DFT results

MgSn2Sb2 [Cmc21] by r2SCAN+rVV10 -> volume 28.5 Å³/atom
lutetium gallium garnet [Ia-3d] by r2SCAN+rVV10 -> heat of formation -2.85 eV per atom
Se2S [C2] by DFT-r2SCAN -> theoretical band-gap energy 1.71 eV
MgGeN2 [Pca21] by r2SCAN+rVV10 -> net magnetic moment μ 0.00 μB/atom
SmReCo [Imma] by DFT-r2SCAN -> bulk modulus 138 GPa
SrPt3S4 [Pm-3n], temperature: 300 by Boltzmann equation in PET-MAD, on a structure that the potential relaxed and DFT didn't -> mean lattice thermal conductivity κ_L at 300 K (BTE, machine learning potential) 2.16 W/(m·K), maximum directional lattice thermal conductivity κ_lat at T = 300 K (BTE with MLIP force constants) 2.16 W/(m·K), κ_L along the lowest-κ direction at 300 K (MLIP, BTE) 2.16 W/(m·K), max/min LTC anisotropy at 300 K (MLIP-BTE) 1.00, isotropic average of κ_l at 300 K in the absence of isotopic disorder (MLFF-based Boltzmann transport calculation) 2.20 W/(m·K), MLIP-BTE average phonon linewidth normalized by frequency at 300 K 4.45 %
CO2-III [Cmce] by HSE06+D3 -> theoretical band-gap energy 8.38 eV
Ta2W3Si10(10-1) surface [C2/m] by DFT-r2SCAN -> work function 4.36 eV
Ta5MnFe6Sb6 [P-4m2] by DFT-r2SCAN -> volume 17.3 Å³/atom
HfNb4Mo [P-3m1], (0001) surface by DFT-r2SCAN -> γ_surf 2.36 J/m2
Sc2ZrN2Se [P-3m1] by DFT-r2SCAN -> volume 14.2 Å³/atom
titanium digermanide [P6222], spin-orbit: if heavy by isotropic Eliashberg theory in r2SCAN -> superconducting critical temperature T_c from the isotropic Eliashberg equations 0.3 K
MgSiTe3(0001) surface [R-3] by r2SCAN+rVV10 -> work function 5.78 eV
Au4Be2Bi [Cmcm] by DFT-r2SCAN -> rigidity modulus 29 GPa, Young's modulus of elasticity 77 GPa
TbVB4 [Pbam] by DFT-PBEsol -> resistivity of a square wire of width 8 nm at 300 K 58.5 μΩ·cm
HfTaC2 [I41/amd] by Meep, on r2SCAN -> dense-line contrast of the mask 95.8 %, two-pitch best-focus delta of the mask 6.0 nm
CoAl4Si [I4/mcm], spin-orbit: if heavy by isotropic Eliashberg theory in r2SCAN -> superconducting critical temperature T_c from the isotropic Eliashberg equations 1.9 K
Cs4BeBiAs(001) surface [P21/m] by r2SCAN+rVV10 -> ionization energy 2.09 eV
Li2Zr3N4 [R-3m], (10-11) surface by DFT-r2SCAN -> γ_surf 1.20 J/m2
Li2HfWN4 [Pmn21] by DFT-r2SCAN -> bulk modulus 107 GPa
Mg2HfAlB8 [P6/mmm] by DFT-r2SCAN -> heat of formation -0.38 eV per atom
RuP4 [C2/c] by DFT-r2SCAN -> heat of formation -0.51 eV per atom
ZrMo8O26 [P-1] by an optimally tuned hybrid with spin-orbit coupling -> theoretical band-gap energy 3.12 eV
HfNbWO6(AsO4) [P2] by r2SCAN+rVV10 -> volume 13.2 Å³/atom
Zr7TaN8 [P-6m2] by DFT-r2SCAN -> superconducting gap variation over the Fermi surface (r2SCAN) 38 %, ξ_clean (r²SCAN) 97 nm, r2SCAN London penetration depth λ_L in the clean limit 101 nm, λ⟨ω²⟩ (r2SCAN) 941 meV², ω_log (r2SCAN) 31.9 meV
Ga3Rh5O12 [R3] by DFT-r2SCAN -> theoretical band-gap energy 1.44 eV
MgGe3O6 [P312] by DFT-r2SCAN -> bulk modulus 129 GPa
InAl4N5 [Cmc21] by r2SCAN+rVV10 -> bulk modulus 197 GPa
AuSi2P3 [Cmc21], gap: own, wavelength: 1310, thickness: 500 by r2SCAN with independent particles and HSEsol's gap, at 1310 nm -> refractive index at 1310 nm (for photon energies below the direct gap) 3.76, Δn at 1310 nm (for hν < direct E_g) 0.151
HfNb3S8 [P2/m] by vdW-DF-cx -> heat of formation -1.23 eV per atom
LiFeInWO6 [P1], temperature: 300 by r2SCAN+U (remark: without scattering by spins) -> r2SCAN+U Boltzmann-transport lattice thermal conductivity κ_l along the highest-κ direction at 300 K 5.09 W/(m·K), average κ_L at 300 K without isotope scattering (r2SCAN+U, phonon BTE) 4.65 W/(m·K), BTE-calculated LTC along the a axis at 300 K using r2SCAN+U 4.58 W/(m·K), b-axis lattice thermal conductivity κ_l at T = 300 K from Boltzmann transport theory at the r²SCAN+U level 4.37 W/(m·K), phonon thermal conductivity in the c direction at 300 K from the BTE with r2SCAN+U force constants 4.95 W/(m·K)
Nb13Ge3(211) surface [Fm-3] by DFT-r2SCAN -> work function 3.83 eV